Simulation summary

Within PET-MAD-S 1.6 (machine-learned potential), LaCuP (I4$_1$md) is found to have an elastic constant C44 of 50.88 GPa, a Poisson's ratio (Hill average) of 0.274, a longitudinal speed of sound in a polycrystal of 4.852 km/s, a transverse speed of sound in a polycrystal of 2.709 km/s and an elastic Debye temperature of 331.0 K.